Simulation summary

RbPbBi intermetallic (P63mc, hexagonal); DFT-r2SCAN; calculated direct gap Eg,dir 0.496 eV
C5H3I2N (Fmm2, orthorhombic), uniaxially strained by +0.75% along [100]; HSE06+D3; calculated direct gap Eg,dir 4.538 eV; E_strain -0.011 meV per atom; σ_uniaxial (tensile > 0) 0.082 GPa
BaSi7P10 (P1, triclinic), (001) biaxial strain, ε∥ = +1.6%, ε⊥ = 0; DFT-r2SCAN; calculated direct gap Eg,dir 1.183 eV
C22H17N (C2, monoclinic), under 4 GPa pressure; TPSSh; calculated direct gap Eg,dir 3.428 eV
Al3Ga5Se5S3 (P3m1, trigonal), uniaxially strained by +1.5% along [1-100]; HSE06+D3; calculated direct gap Eg,dir 2.252 eV; E_strain 1.430 meV per atom; σ_uniaxial (tensile > 0) 1.378 GPa
RhCaO6Br (P312, trigonal), (0001) biaxial strain, ε = -1.2%; BLYP; calculated direct gap Eg,dir 0.429 eV
MgZrCoIn (F-43m); HSEsol; calculated direct gap Eg,dir 1.593 eV; hole eff. mass (directional harmonic avg.) 0.878 m0
strontium tin titanium oxide (SrSn3Ti4O12) (Amm2, orthorhombic), [010] axis strained by -1.5%, remaining dimensions unchanged; M06-SX; calculated direct gap Eg,dir 2.775 eV
Ge2STe (Pmc21); DFT-PBEsol; calculated direct gap Eg,dir 0.594 eV
MgHg2Te3 (Imm2); PBEsol+D3; calculated direct gap Eg,dir 0.176 eV
C3H3BrN2O3 (P21/m, monoclinic), (001) biaxial strain, ε = -0.5%; HISS; calculated direct gap Eg,dir 4.667 eV
ZnCd5S2Te4 (Cm, monoclinic); WC; calculated direct gap Eg,dir 0.375 eV